crystal & symmetry & method & bulk modulus [GPa] \\
\hline
Al$_{3}$RuHf$_{2}$ & P6$_{3}$/mmc, hexagonal & MACE-MPA-0 (machine-learned potential) & 145 \\